DFT results

SrCu2Ga (R-3m); LAK (remark: not checked against measurements); product ρλ of resistivity and mean free path (constant mean free path, along a): 9.08 ×10⁻¹⁶ Ω m²; product ρλ of resistivity and mean free path (constant mean free path, along c): 52.8 ×10⁻¹⁶ Ω m²; product ρλ of resistivity and mean free path (constant mean free path, averaged over directions): 12.5 ×10⁻¹⁶ Ω m²
gas-phase electron-impact dissociative ionization AsOCl + e⁻ → O⁺ + AsCl + 2e⁻; ωB97M-V//ωB97X-D3(BJ) (remark: not checked against measurements); thermochemical threshold energy at 0 K: 18.91 eV
reaction Rh(cod)(Cp)* → Rh(cyclo[CCHCHCHCH])(cod)* + H* on Rh(111) precovered with 3.8 NH per nm², 1.57 nm² cell, cod: 1,5-cyclooctadiene; optB88-vdW//rev-vdW-DF2 (remark: the same calculation in rev-vdW-DF2 missed its lab check on clean surfaces' barriers; it binds differently on the clean surface); energy of the transition state less that on the clean surface, both relative to the gas: 0.20 eV
gas-phase ion-pair formation e⁻ + Ir(Me-amd) → Ir⁻ + Me-amd⁺ (rearranged) + e⁻, Me-amd: N,N'-dimethylacetamidinato; ωB97M-V//ωB97X-D3(BJ) (remark: not checked against measurements); thermochemical threshold energy at 0 K: 9.71 eV
[MoO(O2)3]²⁻ dissolved in water, roughly pentagonal bipyramidal, singlet, ligand bound by 6 O; ligand, in any protonation state: peroxide; ωB97M-V/SMD//B3LYP-D4 with 12 explicit outer waters; total intrinsic atomic orbital charge on the outer waters: -0.47 e
gaseous AsH2Br, name: bromoarsine; B2GP-PLYP-D3(BJ)//ωB97X-D3(BJ) (remark: not checked against measurements); adiabatic ionization energy: 9.58 eV; adiabatic electron affinity: 1.06 eV; anion vertical detachment energy: 2.29 eV
zinc blende AlN with In on 8.33% of the cation sites, stress-free, one quasi-random Al44In4N48 cell; HSE06 on r2SCAN+rVV10 geometries (remark: not checked against measurements); energy relative to the wurtzite phase: 44.4 meV per formula unit
aluminum arsenide (AlAs), vacant arsenic site complexed with the hydrogen interstitial, most stable geometry for each charge state; DD-r2SCAN (remark: not checked against measurements); lowest principal value of the elastic dipole (positive if it expands the crystal) (charge -1, Fermi level at the valence band top): -20.1 eV; middle principal value of the elastic dipole (positive if it expands the crystal) (charge -1, Fermi level at the valence band top): -6.0 eV; highest principal value of the elastic dipole (positive if it expands the crystal) (charge -1, Fermi level at the valence band top): 0.7 eV
Ti(OiPr)4 adsorbed on bare Ge(100), with buckled dimers (p(2×2)), coverage 0.39 per nm², intact; rev-vdW-DF2//r2SCAN+rVV10 (remark: the same calculation in r2SCAN+rVV10 missed its lab check); adsorption energy (negative if bound): -1.50 eV
unpassivated silicon (100) in the p(2×2) tilted-dimer structure, O atom (bonded to H and C) of intact adsorbed hexafluoroacetylacetone (enol), surface coverage 0.85 nm⁻²; HSE06 ΔSCF on r2SCAN+rVV10 geometries (remark: not checked against measurements); core-level O 1s binding-energy shift (relative to O bonded to H and C in gaseous Hhfac): -2.50 eV
zinc blende GaN with Zn on 18.8% of the cation sites and compensating vacancies on 6.25% of the N sites, stress-free, one quasi-random Ga39Zn9N45 cell; r2SCAN meta-GGA (remark: not checked against measurements); energy relative to the wurtzite phase: 32.1 meV per formula unit
Ir (Fm-3m), free-standing 1.11 nm thick (111) film, 5 atomic layers, with 7.8 H atoms/nm² adsorbed in an ordered layer on the top face, 300 K, current along [10-1]; PBEsol + non-self-consistent spin-orbit coupling on rescaled r2SCAN geometries (remark: not checked against measurements); ballistic conductance per width: 19.9 G₀/nm; ballistic conductance per cross-sectional area: 1.39 ×10¹⁵ S/m²; ratio to the bulk's ballistic conductance per area: 0.716; ratio to the bulk's conductivity (at the same constant relaxation time): 0.477; ratio to the clean film's ballistic conductance (along the same crystal direction): 0.784
gallium arsenide (GaAs), nickel interstitial, charge state 0, defect concentration 1×10²⁰ cm⁻³, T = 300 K, within the RTA; HSE06 (partly with r2SCAN force constants) + T-matrix and Boltzmann transport (remark: the same calculation in r2SCAN missed its lab check); phonon frequency (below which 50% of the heat is carried): 1.4 THz; phonon mean free path (below which 50% of the heat is carried): 260 nm
the reaction Al(Me-amd)Cl* → Al(Me-amd)* + Cl* on Al/Ni-terminated NiAl(110), Me-amd: N,N'-dimethylacetamidinate; harmonic transition-state theory on r2SCAN+rVV10//rev-vdW-DF2 (remark: the same calculation in rev-vdW-DF2 missed its lab check on barriers); log10 of the forward rate constant in s⁻¹ (200 °C): 8.3; log10 of the forward rate constant in s⁻¹ (300 °C): 9.3; log10 of the forward rate constant in s⁻¹ (400 °C): 10.0; log10 of the backward rate constant in s⁻¹ (300 °C, per site at unit coverages): 12.0
tetragonal titanium trialuminide (Al3Ti) (I4/mmm, tetragonal), Al3Ti-type structure; r2SCAN meta-GGA (remark: not checked against measurements); bulk ballistic conductance per area at 300 K (along [100]): 0.551 ×10¹⁵ S/m²
amorphous SiO2 with 4.1 OH/nm², RuO4 adsorbed on a full inhibitor layer of benzotriazole (bound by benzotriazole + OH* → C6H4N3* + H2O; 2.1 per nm²), less one molecule per cell,, at a gas pressure of 10 Pa, in a 1.45 nm² simulation cell; transition-state theory on optB88-vdW//r2SCAN+rVV10 (remark: not checked against measurements; one patch of a glass that a learned potential made; the reference layer relaxed to a lower form; the slab has a lower form; with estimated vibrations); log10 of the equilibrium fractional coverage by the intact molecule, ignoring reactions (250 °C): -6.7
bare β-Si3N4(0001), reaction InMe3 → InMe2* + Me* (dissociative adsorption), 1.50 nm² cell; r2SCAN+rVV10; theoretical gap of the thin slab with its surface states (before the step): 2.87 eV
phosphorus substituting for copper at the metastable Σ5 (310)[001] symmetric tilt GB in θ-CuAl2, 1 solute atom per 0.91 nm²; r2SCAN meta-GGA (remark: not checked against measurements); Rice-Wang change in the work of separation per solute atom (negative if embrittling) (solute at its most stable site on either fracture surface): -0.53 eV; change in the work of separation per area (solute at its most stable site on either fracture surface): -0.09 J/m²; free-surface segregation energy from a substitutional site in bulk CuAl2 (negative if bound) (solute at its most stable site on either fracture surface): -1.41 eV
NiCl2(10-14), reaction Ni(THF)2* + 2 Cl* → Ni vacancy + NiCl2(THF)2(g) at a top Ni atom (originally bonded to 5 Cl), 1.44 nm² cell; rev-vdW-DF2//r2SCAN+rVV10 (remark: not checked against measurements); desorption energy of the etch product: 2.21 eV
gaseous SeMeCl; PBE0-D3(BJ); dipole moment: 2.27 D; HOMO energy: -6.54 eV; theoretical HOMO-LUMO gap: 4.58 eV; zero-point energy: 100.7 kJ/mol; standard entropy at 298 K: 302 J/(mol K); harmonic wavenumber of the strongest infrared band: 422 cm-1
amorphous mixed oxide of indium, gallium and zinc in the atomic proportions 2:1:1, H atom (of a hydroxyl; nearest O at 0.997 and 1.73 Å; its O has Zn at 2.06 Å (which has 5 O), Ga at 2.08 Å (5 O), In at 2.12 Å (6 O)) at interstitial H (charge +1; as a hydroxyl; nearest metals Zn at 2.5 Å, Ga at 2.5 Å, In at 2.6 Å, Ga at 2.7 Å and In at 2.8 Å); HSE06 on r2SCAN geometries (remark: such values missed their lab check, which had only other elements; a learned potential made the glass); quadrupole coupling C_Q of ²H: 0.200 MHz; field-gradient asymmetry η: 0.02
N2 on S's site in free-standing monolayer 2H-WS2; rev-vdW-DF2 (remark: the same atoms are lower as another defect; a lower bound, as the guest's own compounds aren't counted; not checked against measurements); formation energy when neutral (W-rich, with N from N2 gas): 2.17 eV; formation energy when neutral (S-rich, with N from N2 gas): 3.41 eV
gas-phase reaction SiF3(OSiMe3) → SiF3 + OSiMe3; ωB97M(2)//PBE0-D3(BJ) (remark: not checked against measurements); bond dissociation enthalpy at 298 K: 608.5 kJ/mol
underdense amorphous InGaZnO4 of density 5.53 g/cm³, O atom (neighbours Ga at 1.87 Å (which has 4 O), Ga at 1.91 Å (3 O), In at 2.12 Å (5 O); 3.0 Å from the defect) at an O vacancy (charge 0; the missing O was bonded to 1 In, 1 Ga and 1 Zn; nearest metals Ga at 1.5 Å, Zn at 1.7 Å, In at 2.1 Å, Ga at 2.8 Å and Ga at 3.3 Å); LAK with a full core hole on r2SCAN geometries (remark: such values missed their lab check; a learned potential made the glass); shift of the onset of the O K-edge absorption (relative to the same atom without the defect): -0.44 eV; shift of the centroid of the O K-edge absorption (relative to the same atom without the defect): 0.01 eV